Crystal, Symmetry, Case, Functional, Remark, Result
Ga-Zn-O in the amorphous phase (Ga:Zn at. ratio 1:1), -, "O atom (bonded to 1 Ga and 2 Zn; 3.57 Å from the defect) at interstitial H (charge +1; as a hydroxyl; nearest metals Zn at 2.4 Å, Ga at 2.4 Å, Zn at 2.4 Å, Ga at 2.6 Å and Zn at 3.0 Å)", LAK on r²SCAN geometries, such values missed their lab check; a learned potential made the glass, ¹⁷O NMR quadrupolar coupling parameter C_Q 4.86 MHz
ZrN, Fm-3m, "Cd migration by the vacancy mechanism, on N's site, paired with a vacancy of N", r2SCAN, -, "Bader charge of Cd in the lowest-energy configuration -1.26 e; m_Cd, lowest-energy state 0 Bohr magnetons; ground-state relaxation volume 18.5 Å3; nearest cadmium-zirconium separation in the lowest-energy state 2.53 Å; nearest cadmium-nitrogen separation in the lowest-energy state 3.27 Å"
amorphous In-Ga-Zn-O (In:Ga:Zn = 10:1:1), -, "H atom (neighbours In at 1.89 Å (which has 4 O), In at 2.02 Å (5 O); nearest O at 2.63 and 2.65 Å; H at 2.17 Å) at two interstitial H from a split H2 (charge 0; as one H on metal and a hydroxyl; the metals nearest to either H are In at 1.9 Å, In at 2.0 Å, In at 2.5 Å, In at 2.6 Å and In at 2.7 Å)", LAK on r²SCAN geometries, "such values missed their lab check, which had only other elements; a learned potential made the glass", ²H QCC (C_Q) 0.057 MHz; ηQ 0.12
"initially bare GaN(10-10), after adsorbing 4.1 Cl per nm²", -, "reaction Cl(g) → Cl(surface), 0.99 nm² cell", rev-vdW-DF2//r²SCAN+rVV10, not checked against measurements, mean energy of reaction for building up this coverage from zero -2.86 eV
Co(0001) (clean surface), -, "W atom (bonded to 6 F, and to Co of the surface) of intact adsorbed WF6, coverage 1.19 per nm²", r²SCAN on r²SCAN+rVV10 geometries, "partly dissociated, with a bond stretched by over 18%", atoms-in-molecules (AIM) charge on W in the ground state 2.60 e; q_Bader(W) with the core hole (hole charge included) 2.18 e; ground-state spin moment on the tungsten atom -0.57 Bohr magnetons; m_spin at the W site (core hole present) 0.67 Bohr magnetons; Bader electrons gained by the adsorbate upon core-hole creation (overestimates the charge transfer) 1.24
(0001)-oriented α-Al2O3 with its surface hydroxylated to 15.3 bridging OH per nm², -, "C atom (in C7H11NZr; bonded to 3 H and N; one of 2 alike) of the adsorbed product of the step O-H* + O-Zr(C5H5)(NMe2)2* → (O)2Zr(C5H5)(NMe2)* + HNMe2 (earlier: ZrCp(NMe2)3 binds at O-H and loses NMe2 as HNMe2), coverage 0.73 per nm²", PBEsol ΔSCF on r²SCAN+rVV10 geometries, not checked against measurements; the product may have lower forms, ΔBE(C 1s) relative to C bound to 3 H and N in CpZr(NMe2)3 vapor -1.39 eV
elementary step SiH3CH3* → SiH2CH3* + H* on the Si termination of NbSi2(10-12) at 5.2 nm⁻² I precoverage, -, 1.53 nm² cell, RPBE//rev-vdW-DF2, "the surface itself rearranges; the layer rearranges into a higher form than its reference, and a lower one may exist; it binds differently on the clean surface", "transition-state destabilisation relative to the clean surface, both energies referenced to the gas (positive = less stable) 0.56 eV"
clean (2 × 1) Si(001) surface, -, "band of the bend of GeH bonded to three Si (2 modes per cell) at the reacting site after the step SnH4(g) → SnH3* + H* (at neighbouring atoms of two dimers in one row (bare Ge and bare Ge)), 2.4 nm² cell", PBEsol, the product may have lower forms, harmonic vibrational frequency (intensity-weighted average) 540 1/cm
N diffusion along the coincidence interface of Ru(0001) with O-terminated α-quartz SiO2(0001), -, "matched at 13:4 surface cells, rotated by 13.9°, SiO2 strained by -0.9% and -0.9%", r2SCAN, this method missed its lab check; an idealized interface; some host atoms leave their sites in the lowest form, solute segregation energy from the preferred site in bulk ruthenium (negative for binding) -1.93 eV
an As vacancy near the interface of Al2O3 on As-terminated In0.5Ga0.5As(001), -, "9.7 Å into the In0.5Ga0.5As from interface 1, the upper As-terminated (001) face of In0.5Ga0.5As against Al2O3, at a site bonded to 2 Ga + 2 In", HSE06, one site in one model; the defect moves or rebonds away from this site; not converged with the cell's size; this method missed its lab check, defect effective U parameter centered on charge state -2 -0.29 eV
rutile GeO2, "P4_2/mnm, No. 136", "Si_Ge–Ga_Ge complex, charge +1, spin 1, about Cs symmetry, nucleus: O with 2 Ge at 1.98 to 2.01 Å and 1 Ga at 2.10 Å, with the most spin", r²SCAN on HSE06 geometries, in a test radical the isotropic part was over 25% off the all-electron value, "isotropic ¹⁷O HFCC -38.0 MHz; axial component of the ¹⁷O hyperfine tensor, (A∥ − A_iso)/2 -47.6 MHz"
cubic Y2O3, "Ia-3, No. 206", "O_i, charge +2, C1 symmetry", RPBE at r²SCAN's lattice, -, mean O–O distance (defect O to 2 neighbours) 1.487 Å
"reaction in which water, assisted by HF, cleaves the B–F bond of [BF3-F]⁻ in aqueous solution", -, "3 further explicit waters, etchant at 1 mol/L, direct path with no adduct", r²SCAN-D4/SMD//B3LYP-D4, this method missed its lab check, "Gibbs energy change ΔG for forming the prereaction complex from the separated reactants at 25 °C 21.3 kJ mol⁻¹; relative Gibbs energy of the TS at 25 °C (B-O formation, B-F cleavage and 3 H transfers, separated reactants = 0) 134.0 kJ mol⁻¹; relative free energy of the product complex (PC) at 25 °C, with the sum of the isolated reactants set to zero 35.7 kJ mol⁻¹"
In-Zn-O in the amorphous phase (In:Zn at. ratio 1:2), -, "In atom (bonded to 5 O; 3.27 Å from the defect) at interstitial H (charge -1; as H on metal; nearest metals Zn at 1.6 Å, In at 2.2 Å, Zn at 2.4 Å, Zn at 3.1 Å and In at 3.3 Å)", HSE06 on r²SCAN geometries, "such values missed their lab check, which had only other elements; a learned potential made the glass; usually not the lowest form at this charge; the sign means little, as η is near 1", indium-115 quadrupolar coupling C_Q 226 MHz
amorphous Ga-Zn oxide (Ga:Zn = 2:1), -, "Zn atom (bonded to 4 O; 3.35 Å from the defect) at interstitial H (charge -1; as a hydroxyl; nearest metals Ga at 2.5 Å, Ga at 2.5 Å, Ga at 2.6 Å, Ga at 3.0 Å and Ga at 3.1 Å)", LAK on r²SCAN geometries, such values missed their lab check; a learned potential made the glass; metals trap two of the electrons; includes a lasting rearrangement of the glass, ⁶⁷Zn quadrupole coupling constant (C_Q) 17.3 MHz
gaseous Pt(CO)2(NCMe), -, name: (acetonitrile)dicarbonylplatinum, binary-encounter-Bethe (BEB) theory on G0W0 levels//ωB97X-D3(BJ), not checked against measurements, total electron-impact ionization cross section at the peak 19.4 Å²; position of the maximum in the electron ionisation cross-section 82 eV